Computed values

We ran LAK on r2SCAN geometries on an O atom (bonded to 1 Ga and 2 Zn at 1.78 to 1.97 Å) in a-InGaZnO4 at a low density of 4.75 g/cm³ (sample 1, generated by quenching, no defect introduced) (remark: such values missed their lab check; a learned potential made the glass) and found that its ¹⁷O QCC (C_Q) is 5.07 MHz.